First-principles data

r2SCAN meta-GGA predicts that BaYMgNbO6 (P1) has an elastic constant (C45) of -5.6 GPa, an elastic constant (C46) of 1.9 GPa and an elastic constant (C56) of -11.2 GPa.
r2SCAN meta-GGA predicts that GdO2 (C2/m) has an elastic constant (C46) of 15.4 GPa.
r2SCAN meta-GGA gives CaLaPt4Sn2 (P-6m2) an elastic constant (C11) of 178 GPa, an elastic constant (C12) of 109 GPa, an elastic constant (C13) of 58.5 GPa, an elastic constant (C33) of 107 GPa and an elastic constant (C44) of 40.7 GPa.
r2SCAN meta-GGA predicts that MnPdAu4 (C2/m) (remark: elastically unstable) has an elastic constant (C44) of -12.4 GPa, an elastic constant (C55) of 54.4 GPa, an elastic constant (C66) of 44.7 GPa, an elastic constant (C15) of -3.3 GPa, an elastic constant (C25) of -0.2 GPa and an elastic constant (C35) of -6.2 GPa.